According to r²SCAN, CaFeN₃ (Cmcm) (remark: has imaginary modes; without LO-TO splitting) has a highest phonon wavenumber at q = 0 (without LO–TO splitting) of 1617 cm-1. At the r²SCAN level, AgBiZnO₄ (Imma) (remark: without LO-TO splitting) shows a highest phonon wavenumber at q = 0 (without LO–TO splitting) of 524 cm-1. According to r²SCAN, HfZrO₄ (hafnium zirconate) (I4₁md) (remark: without LO-TO splitting) has a highest phonon wavenumber at q = 0 (without LO–TO splitting) of 724 cm-1. According to r²SCAN, AgCoS₂ (R3̄m) (remark: without LO-TO splitting) has a highest phonon wavenumber at q = 0 (without LO–TO splitting) of 407 cm-1. According to r²SCAN, CaInF5 (C2/c) (remark: without LO-TO splitting) has a highest phonon wavenumber at q = 0 (without LO–TO splitting) of 581 cm-1. At the r²SCAN level, Ca2BiInO6 (R-3) (remark: without LO-TO splitting) shows a highest phonon wavenumber at q = 0 (without LO–TO splitting) of 658 cm-1. According to r²SCAN, Zr₂Al₄C₅ (R3̄m) (remark: without LO-TO splitting) has a highest phonon wavenumber at q = 0 (without LO–TO splitting) of 812 cm-1. According to r²SCAN, K₂Na₃P₃O₁₀ (C2/c) (remark: without LO-TO splitting) has a highest phonon wavenumber at q = 0 (without LO–TO splitting) of 1197 cm-1. At the r²SCAN+U level, CoAuO₂ (R3̄m) (remark: without LO-TO splitting) shows a highest phonon wavenumber at q = 0 (without LO–TO splitting) of 682 cm-1. According to r²SCAN, SrBiCuS3 (P21/m) (remark: without LO-TO splitting) has a highest phonon wavenumber at q = 0 (without LO–TO splitting) of 283 cm-1. At the r²SCAN level, Ag₂InF₅ (Cmcm) (remark: has imaginary modes; without LO-TO splitting) shows a highest phonon wavenumber at q = 0 (without LO–TO splitting) of 521 cm-1. At the r²SCAN+U level, MnFe₃O₅ (Cmcm) (remark: without LO-TO splitting) shows a highest phonon wavenumber at q = 0 (without LO–TO splitting) of 634 cm-1.